| Formula | Theory | Remark | Reaction threshold energy from thermochemistry at 0 K [eV] |
|---|---|---|---|
| ionizing collision of an electron with a free AsHI molecule producing AsI + H⁺ + 2e | PBE0-D3(BJ)//ωB97X-D3(BJ) | not checked against measurements | 16.32 |
| gas-phase dissociative electron attachment e⁻ + SiMe(OMe)2 → SiMe(OMe)⁻ + OCH3 | PBE0-D3(BJ)//ωB97X-D3(BJ) | not checked against measurements | 3.07 |
| WOCl4⁺ + C2H4 + 2e⁻ channel in electron ionization of gas-phase WOCl4(C2H4) | ωB97M-V//ωB97X-D3(BJ) | not checked against measurements | 10.67 |
| the gas-phase dissociative ionization e⁻ + HfF(NMe2) → HfF + NMe2⁺ + 2 e⁻ | r2SCAN-D4//ωB97X-D3(BJ) | not checked against measurements; a ground state's spin is unsure; the ion is taken intact, though it has a lower isomer | 12.29 |